[PET-OMat-S+D3(BJ) (machine-learned potential)] HfZrTiS6 (P3m1, trigonal), uniaxial strain ∥ [11-20]: -0.75%: mean atomic volume = 20.5 A^3/atom
[DFT-HSE06] zinc-blende nickel mononitride: mean atomic volume = 9.7 A^3/atom
[DFT-PBEsol] Ti2CuAl3 (Cmmm, orthorhombic): mean atomic volume = 14.8 A^3/atom
[rVV10] Sn2STe (R-3m), at 2 GPa: mean atomic volume = 28.3 A^3/atom